At the r2SCAN meta-GGA level, a V(O) (q = 0) center (3-fold site) in monoclinic RbO₈ (C2/m, monoclinic) (36-atom cell) (remark: doubtful: the average over energy may be far from the value at the Fermi level itself, and can even change the other way) shows an average DOS within approximately ±0.4 eV of the Fermi level of 0.383 states/eV per atom. According to DFT (PBEsol), a Si(C) (q = 0) center in rhombohedral Ge₂SiC (R3m, rhombohedral) (28-atom cell) has an average DOS within approximately ±0.4 eV of the Fermi level of 0.159 states/eV per atom. At the PBEsol+D3(BJ) level, the (100) surface plane of tetragonal Mg₂AgAlS₄ (I-42m, tetragonal) (14.2 Å film) shows a calculated bandgap energy of 1.51 eV. According to r2SCAN meta-GGA, the (100) surface of O'3-NaNiO2 (C2/m) (7.5 Å film) has an ionisation energy of 5.79 eV. According to r2SCAN meta-GGA, Hf substituting for Zr (3-fold site) in Zr3C2Sn (P63/mmc) (1 in 18) has an average DOS within approximately ±0.4 eV of the Fermi level of 0.263 states/eV per atom. At the mBEEF level, the (100) surface of Hg2ZnSTe2 (I-4m2) (6.5 Å film) (remark: doubtful: it includes the strain energy of another functional's geometry) shows an E_surf of 0.19 J/m². According to HISS, the (100) surface of AgAl3 (P4/nmm) (5.7 Å film) has a WF of 4.25 eV. According to DFT (PBEsol), Co substituting for Cu in Cu2Al2SSe3 (C2) (25% Co) has a cell spin magnetic moment of 2 Bohr magnetons and a largest atomic spin magnetic moment of 1.626 Bohr magnetons. According to r2SCAN meta-GGA, triclinic Pb₆Te₃SeBr₄ (P1, triclinic) has a calculated bandgap energy of 1.43 eV. At the HSE06 hybrid DFT level, the (100) surface plane of orthorhombic ordered Hg₀.₄Zn₀.₆S (Imm2, orthorhombic) (7.8 Å film) shows an electron affinity (EA) of 4.00 eV. According to r2SCAN meta-GGA, the (110) surface plane of tetragonal ordered ZrIn₀.₅Al₀.₅ (P4/mmm, tetragonal) (4.3 Å film) has an avg. NN distance rNN of 2.895 angstrom, a z_max − z_min of the slab's atomic positions of 2.192 angstrom and a minimum atomic pair distance r_min of 2.782 angstrom. According to HSE06 hybrid DFT, the (010) surface of Sn2Si3C4Ge (Imm2) (5.1 Å film) (remark: doubtful: it includes the strain energy of another functional's geometry) has an E_surf of 1.52 J/m².